{"compound": "IrMnTi4", "system": "thin film exposing the (110) face, thickness ≈ 8 Å, Co substituted for the outermost Ir", "method": "HISS", "calculated band-gap energy [eV]": 0.00}